DFT results

compound	space group	case	functional	remark	result
cubic CaPtSi (calcium platinum silicide)	P2₁3, no. 198	tin on the silicon site (Sn_Si), substitution level 1/16	mBEEF	-	D(E) averaged from about 0.4 eV below to about 0.4 eV above EF 0.290 states/eV per atom
orthorhombic intermetallic Y₂FeIn₈	Cmmm, no. 65	-	r²SCAN	not the ground state; doubtful	D(E) averaged from about 0.4 eV below to about 0.4 eV above EF 0.493 states/eV per atom
AlB2-type scandium diboride	-	-	AM05	-	D(E) averaged from about 0.4 eV below to about 0.4 eV above EF 0.302 states/eV per atom
monoclinic In₆N₂P₃Sb	Pm, no. 6	germanium on the phosphorus site (Ge_P) (site 3 of 3), substitution level 1/6	r²SCAN	-	D(E) averaged from about 0.4 eV below to about 0.4 eV above EF 0.143 states/eV per atom
cubic Zr₆In₂N (zirconium indium nitride)	Fm-3m, no. 225	oxygen on the nitrogen site (O_N), substitution level 1/4	HSE	-	D(E) averaged from about 0.4 eV below to about 0.4 eV above EF 0.739 states/eV per atom
monoclinic Mg₅NiRh₅P (magnesium nickel rhodium phosphide)	C2/m, no. 12	middle impurity pair	GGA-PBEsol	-	D(E) averaged from about 0.4 eV below to about 0.4 eV above EF 0.326 states/eV per atom; pair association energy (negative favors association) -0.016 eV
Hf4NbC5	R-3m	N substituting for C (site 3 of 3), 1 in 20	HSE	-	D(E) averaged from about 0.4 eV below to about 0.4 eV above EF 0.162 states/eV per atom
tetragonal intermetallic RuPt₈	I4/mmm, no. 139	rhodium on the platinum site (Rh_Pt) (next to 10 Pt and 2 Ru), substitution level 1/24	GGA-PBEsol	-	D(E) averaged from about 0.4 eV below to about 0.4 eV above EF 1.504 states/eV per atom